First-principles data

- interstitially incorporated N2 molecule in underdense amorphous InGaZnO4 (density 5.53 g cm⁻³), charge 0, as an N2 molecule, with N bonded to no metal, and N bonded to no metal: r²SCAN (remark: a learned potential made the glass) d(N–N) 1.093 Å, highest harmonic wavenumber of the defect with the host atoms frozen 2416 cm-1, average net Bader charge on that N -0.01 e